DFT results

r²SCAN run on cubic BeAlB in F-43m, #216 finished: ΔEf = -0.09 eV atom⁻¹
HSE06+D3 run on cubic YPdSb in F-43m, #216 finished: ΔEf = -1.38 eV atom⁻¹
r²SCAN run on cubic GaAl3 in Pm-3m, #221 finished: ΔEf = 0.06 eV atom⁻¹
r²SCAN run on KLiSe in P4/nmm finished: ΔEf = -1.41 eV atom⁻¹